{"compound": "Rh(acac)(CO)2 adsorbed on Rh(111) precovered with 5.1 O per nm²", "system": "1.57 nm² cell, acac: acetylacetonate", "method": "RPBE//rev-vdW-DF2", "remark": "the same calculation in rev-vdW-DF2 missed its lab check on clean surfaces", "E_ad (negative = bound) [eV]": 0.11, "ΔE_ads relative to the clean surface (positive = weaker adsorption) [eV]": 0.78}
{"compound": "HCl adsorbed on Cl-precovered Ru(0001) with 6.9 Cl atoms per nm²", "system": "lateral cell area: 1.02 nm²", "method": "RPBE//rev-vdW-DF2", "remark": "the same calculation in rev-vdW-DF2 missed its lab check on clean surfaces; an adsorbed state may be short-lived", "E_ad (negative = bound) [eV]": 0.02}
{"compound": "CO2 on Al-terminated RuAl(100)", "method": "rev-vdW-DF2", "remark": "this method missed its lab check", "E_ad (negative = bound) [eV]": -1.67, "ΔE_form with H2O, CH4 and H2 gases as the energy reference [eV]": 0.32}
{"compound": "ethanol vapor adsorbed on unpassivated Ta(110)", "system": "associative (non-dissociative) adsorption at 0.81 nm⁻²", "method": "r2SCAN+rVV10", "remark": "this method missed its lab check; at best metastable, as a reacted form is lower in r2SCAN+rVV10", "energy of adsorption, negative when adsorption is favorable [eV]": -1.24}
{"compound": "MoBr3 adsorbed on O-precovered Mo(110) with 8.0 O atoms per nm²", "system": "lateral cell area: 1.12 nm²", "method": "optB88-vdW//rev-vdW-DF2", "remark": "the same calculation in rev-vdW-DF2 missed its lab check on clean surfaces; the layer rearranges into a higher form than its reference, and a lower one may exist", "E_ad (negative = bound) [eV]": -4.46}
{"compound": "Hf(OEt)4 adsorbed on amorphous SiO2 with 4.1 F per nm²", "system": "associative (non-dissociative) adsorption at 0.69 nm⁻²", "method": "r2SCAN+rVV10", "remark": "not checked against measurements; one small patch, and a learned potential made the glass; counts from the monomer, though the vapour can be largely dimers; the surface is metastable, as it has a lower form", "energy of adsorption, negative when adsorption is favorable [eV]": -1.46}
{"compound": "N2 adsorbed on the Si-terminated CoSi2(111) surface precovered with 16.1 Si atoms/nm²", "system": "lateral cell area: 1.12 nm²", "method": "RPBE//rev-vdW-DF2", "remark": "the same calculation in rev-vdW-DF2 missed its lab check on clean surfaces", "E_ad (negative = bound) [eV]": 0.05, "ΔE_ads relative to the clean surface (positive = weaker adsorption) [eV]": 0.01}
{"compound": "Pt(MeCp)Me3 adsorbed on β-Si3N4(0001) with 6.0 NH2 and 6.0 NH per nm²", "system": "coverage 0.67 per nm², intact", "method": "ωB97M-V//r2SCAN+rVV10", "remark": "not checked against measurements", "energy of adsorption, negative when adsorption is favorable [eV]": -0.69}
{"compound": "CH4 on hydroxylated monoclinic HfO2(-111) with 2.3 terminal and 2.3 bridging OH per nm²", "system": "associative (non-dissociative) adsorption at 0.76 nm⁻²", "method": "rev-vdW-DF2//r2SCAN+rVV10", "remark": "not checked against measurements", "energy of adsorption, negative when adsorption is favorable [eV]": -0.21}
{"compound": "atomic nitrogen adsorbate on unpassivated NiAl(110)", "system": "adsorbate density 1.08 nm^-2", "method": "RPBE", "remark": "the same calculation in r2SCAN+rVV10 missed its lab check; a bond of the surface opens", "energy of adsorption, negative when adsorption is favorable [eV]": -4.98, "energy of adsorption from half an isolated N2 molecule [eV]": 0.09}
{"compound": "thiophene adsorbed on fluorinated α-Al2O3(0001), with 15.3 bridging F per nm²", "system": "associative (non-dissociative) adsorption at 0.73 nm⁻²", "method": "rev-vdW-DF2//r2SCAN+rVV10", "remark": "not checked against measurements", "energy of adsorption, negative when adsorption is favorable [eV]": -0.29}
{"compound": "ClF3 adsorbed on Ge(100)-(2×1), with one Cl on each dimer atom", "system": "coverage 0.78 per nm², intact", "method": "r2SCAN+rVV10", "remark": "not checked against measurements; at best metastable, as a reacted form is lower in r2SCAN+rVV10", "energy of adsorption, negative when adsorption is favorable [eV]": -0.51}